Ba-doped m-Hf0.5Zr0.5O2 (P21/c), 3.12 cat% Ba, with 1.56% compensating O vacancies, clamped to the polar phase's (001) plane at -3% biaxial strain, in its own lowest orientation, one quasi-random Zr16Hf15BaO63 cell | HSE06 on r²SCAN+rVV10 geometries (remark: not checked against measurements) | HOMO energy relative to the polar Pca2_1 film, anion-aligned -0.04 eV | conduction band minimum relative to that of the polar Pca21 film (aligned at the anions) -0.21 eV
cubic AlSb, Pt_Al | G0W0@r²SCAN + r²SCAN+rVV10 relaxation energies (remark: spin-orbit coupling matters here, and is left out; less sure for a partly filled d or f shell; a doubtful quasiparticle; not converged with the cell's size; not checked against measurements) | (0/-) level relative to the valence band maximum 0.88 eV
β-Si3N4(0001) with 6.0 F and 6.0 NH per nm², etch step (*N)SiF3 + COF2(g) → *N(COF) + SiF4(g) (COF2 breaking the last Si-N back bond; once the site has reacted with 2 HF), 1.50 nm² cell | rev-vdW-DF2//r²SCAN+rVV10 (remark: not checked against measurements; a better way to the gas may need less) | desorption energy of the gas-phase product 0.27 eV
bond-breaking step HCHO* → CH2* + oxygen adatom on molybdenum (110) with a preadsorbed PF3 density of 3.6 nm⁻², 1.12 nm² cell | r²SCAN+rVV10//rev-vdW-DF2 (remark: not checked against measurements) | energy of reaction with all species adsorbed separately -1.55 eV
B substituting for Si at the coincidence interface of Si-terminated NiSi2(111) with Ta-terminated WC-type TaN(0001), substituting for Si 1.0 Å from the interface plane, one solute atom per 0.88 nm², matched at 7:12 surface cells, rotated by 10.9°, TaN strained by -1% and -1% | r²SCAN (remark: not checked against measurements; an idealized interface, with no sites tried inside the TaN) | bulk-to-segregation-site energy difference for the solute, substitutional in bulk NiSi2 as reference (negative = exothermic segregation) -0.39 eV
inward diffusion of F at the Co/Si-terminated CoSi2(110) surface, the most weakly bound atom of an adsorbed layer of 9.9 F atoms/nm² (8 per cell), with the others left on the surface, from its most stable site on the surface to that up to 2.15 Å deep | RPBE on rescaled rev-vdW-DF2 geometries (remark: not checked against measurements; the shallow and deep sites lie at nearly one depth; the layer reconstructs the surface, and other reconstructions may be lower; metastable, as a structure with a displaced host atom lies lower; the saddle leads to a state with another adatom moved) | overall electronic energy barrier (w/o ZPVE) 3.41 eV
amorphous Y2Si2O7, one He atom, at one cell's lowest site, centred 2.54 Å from the nearest atom of the undisturbed glass, closest contact He to Y 2.54 Å, at rest | r²SCAN+rVV10 (remark: a learned potential made the glass) | highest harmonic frequency of the guest (host atoms fixed) 300 1/cm | 2nd highest harmonic frequency from the guest-only partial Hessian 240 1/cm | 3rd highest guest harmonic frequency in the frozen-host approximation 160 1/cm
O vacancy near the interface of orthorhombic HfO2(100) on amorphous SiO2, 5.7 Å into the orthorhombic HfO2 from interface 2, at a site bonded to 3 Hf | HSE06 (remark: one site in one model; a nearby site is lower; a lower state of another sort isn't counted; this method missed its lab check) | E(+2/+1) − E_v, orthorhombic HfO2 3.68 eV | (+2/+1) transition level below the conduction band minimum of orthorhombic HfO2 2.35 eV | (+2/+1) charge transition level above the VBM of amorphous SiO2 4.08 eV | E_c − E(+2/+1), amorphous SiO2 3.39 eV